Simulation summary

When the (101) surface of Y2PbO (I-42d) is calculated with r2SCAN meta-GGA, the E$_{surf}$ is 0.82 J/m^2.
We ran r2SCAN meta-GGA on a (001)-oriented Cs$_2$Pd$_3$S$_4$ surface (Fmmm, No. 69) and found that its E$_{surf}$ is 0.07 J/m^2.
When a (10-1)-oriented CoGa$_{15}$Bi$_8$P$_8$ surface (C2, No. 5) is calculated with r²SCAN+rVV10, the E$_{surf}$ is 0.81 J/m^2.
When the (111) surface of Ti3Ta2MoB4 (Amm2) is calculated with r2SCAN meta-GGA, the E$_{surf}$ is 3.26 J/m^2.
When a (10-14)-oriented surface of (CS$_2$)(S$_{12}$) (R-3m, No. 166) is calculated with r²SCAN+rVV10, the E$_{surf}$ is 0.13 J/m^2.
When the (411) surface of Nb5Ga3 (I4/mcm) is calculated with r2SCAN meta-GGA, the E$_{surf}$ is 2.29 J/m^2.
We ran r2SCAN meta-GGA on a (100)-oriented zircon erbium orthovanadate surface and found that its E$_{surf}$ is 0.66 J/m^2.
When a (11-1)-oriented PbMg$_7$Zn$_{16}$S$_{24}$ surface (Pm, No. 6) is calculated with r2SCAN meta-GGA, the E$_{surf}$ is 0.45 J/m^2.
We ran r2SCAN meta-GGA on a (10-10)-oriented Sr$_7$MgMn$_4$Fe$_4$O$_{24}$ surface (R3m, No. 160) (remark: perhaps lowered by a distortion) and found that its E$_{surf}$ is 1.10 J/m^2.
We ran r2SCAN meta-GGA on the (10-10) surface of BaSr2MgSi2O8 (P-3m1) and found that its E$_{surf}$ is 1.20 J/m^2.
We ran DFT (PBEsol) on a (130)-oriented Ti$_2$GeSi$_3$ surface (C222$_1$, No. 20) and found that its E$_{surf}$ is 1.89 J/m^2.
When the (111) surface of Cs2TiS3 (Cmcm) is calculated with r²SCAN+rVV10, the E$_{surf}$ is 0.30 J/m^2.
When the (111) surface of L12 LuPt3 (Pm-3m) is calculated with r2SCAN meta-GGA, the E$_{surf}$ is 1.85 J/m^2.
When a (114)-oriented TiV$_2$B$_4$ surface (Immm, No. 71) is calculated with r2SCAN meta-GGA, the E$_{surf}$ is 3.64 J/m^2.
When a (311)-oriented CaYAl$_4$ surface (F-43m, No. 216) is calculated with r2SCAN meta-GGA, the E$_{surf}$ is 1.14 J/m^2.
We ran r2SCAN meta-GGA on a (33-1)-oriented Hg$_3$SeS$_2$ surface (Cc, No. 9) and found that its E$_{surf}$ is 0.23 J/m^2.